| Crystal | Symmetry | Case | Functional | Remark | Result |
|---|---|---|---|---|---|
| CaLaBi6 | P4/mmm | In substituting for Bi (next to 8 Bi and 4 Ca), 1 in 24 | r2SCAN | - | DOS near EF (about ±0.4 eV) 0.550 states/eV per atom |
| YCo2Si2 | I4/mmm | - | HSE06 | - | DOS near EF (about ±0.4 eV) 0.239 states/eV per atom |
| Ti8GaC4 | #87 | substitutional Zr on the Ti site (site 2 of 2), x_Zr = 12.5% | PBEsol | - | DOS near EF (about ±0.4 eV) 0.603 states/eV per atom |
| ordered HfGa0.5Al1.5 | #166 | substitutional Mn on the Hf site, 1 in every 8 substituted | PBEsol+SOC | - | DOS near EF (about ±0.4 eV) 0.392 states/eV per atom; total spin moment per cell 2.805 Bohr magnetons; largest local spin magnetic moment μ_spin 3.231 Bohr magnetons; largest magnitude of the atomic orbital moment μL 0.058 Bohr magnetons |
| orthorhombic copper germanium selenide | #44 | - | SOGGA11 | - | DOS near EF (about ±0.4 eV) 0.203 states/eV per atom |
| LaNi8P2 | C2/m | neutral Ni vacancy (next to 9 Ni and 2 P), 33-atom cell | PBEsol | - | DOS near EF (about ±0.4 eV) 0.799 states/eV per atom |
| Y2V2O7 | #227 | - | PBEsol | - | DOS near EF (about ±0.4 eV) 0.478 states/eV per atom; spin polarisation in the vicinity of the Fermi level 97.79 %; largest local spin magnetic moment μ_spin 0.870 Bohr magnetons |
| TiCu6Al6 | #12 | - | HSE06 | - | DOS near EF (about ±0.4 eV) 0.249 states/eV per atom |
| Ca2SnBiO6 | #146 | neutral Ca interstitial, 30-atom supercell | r2SCAN+SOC | doubtful: the average over energy may be far from the value at the Fermi level itself, and can even change the other way | DOS near EF (about ±0.4 eV) 0.091 states/eV per atom |
| MnCo2Si | P4/mmm | neutral Co vacancy, 32-atom cell | r2SCAN+rVV10 | - | DOS near EF (about ±0.4 eV) 0.386 states/eV per atom; total spin moment per cell 37.05 Bohr magnetons; largest local spin magnetic moment μ_spin 3.223 Bohr magnetons |
| Sn3Ge2Si | #25 | substitutional P on the Si site (site 1 of 2), 1 in every 4 substituted | r2SCAN | - | DOS near EF (about ±0.4 eV) 0.114 states/eV per atom |
| ruthenium tribromide | #193 | neutral Cu interstitial, 24-atom supercell | HSE06 | doubtful: the run may have ended in a false, metastable or unconverged electronic or spin state | DOS near EF (about ±0.4 eV) 0.209 states/eV per atom |
| Zr3C2Si | #194 | neutral O interstitial, 36-atom supercell | optPBE-vdW | - | DOS near EF (about ±0.4 eV) 0.288 states/eV per atom |
| δ1-molybdenum mononitride | - | substitutional Sc on the Mo site, x_Sc = 12.5% | MS-B86bl | - | DOS near EF (about ±0.4 eV) 0.437 states/eV per atom |
| nickel monoaluminide | #156 | substitutional Fe on the Ni site (site 2 of 3), x_Fe = 16.7% | LDA | - | DOS near EF (about ±0.4 eV) 0.656 states/eV per atom; spin polarisation in the vicinity of the Fermi level -13.76 %; total spin moment per cell 2.519 Bohr magnetons; largest local spin magnetic moment μ_spin 2.226 Bohr magnetons |
| MgPd4In3 | #139 | - | HSE12 | - | DOS near EF (about ±0.4 eV) 0.257 states/eV per atom |
| Sr3Ir2Ga4 | #12 | substitutional La on the Sr site (15-fold site), 1 in every 12 substituted | optB88-vdW | - | DOS near EF (about ±0.4 eV) 0.595 states/eV per atom |
| Hf4S3Se3Te2 | P3m1 | neutral Hf vacancy (site 1 of 4), 36-atom cell | r2SCAN+D3(BJ) | - | DOS near EF (about ±0.4 eV) 0.312 states/eV per atom |
| discandium carbide | #164 | substitutional B on the C site, 1 in every 9 substituted | r2SCAN | - | DOS near EF (about ±0.4 eV) 0.738 states/eV per atom |
| Fe3Pt2Ni3 | #47 | neutral Fe antisite on the Pt site, 32-atom supercell | r2SCAN | - | DOS near EF (about ±0.4 eV) 0.612 states/eV per atom; spin polarisation in the vicinity of the Fermi level -55.93 %; total spin moment per cell 51.59 Bohr magnetons; largest local spin magnetic moment μ_spin 3.308 Bohr magnetons |
| ScHf2Pt2 | #127 | - | vdW-DF2 | - | DOS near EF (about ±0.4 eV) 0.974 states/eV per atom |
| Sr5Ga2Al3Sn | #187 | - | PBEsol | - | DOS near EF (about ±0.4 eV) 0.384 states/eV per atom |
| Ti10NiSnSb4 | #5 | - | r2SCAN | - | DOS near EF (about ±0.4 eV) 0.929 states/eV per atom |
| MnCo3Al2 | #123 | substitutional Hg on the Al site, 1 in every 8 substituted | r2SCAN | - | DOS near EF (about ±0.4 eV) 0.671 states/eV per atom; spin polarisation in the vicinity of the Fermi level 17.12 %; total spin moment per cell 18.85 Bohr magnetons; largest local spin magnetic moment μ_spin 3.344 Bohr magnetons |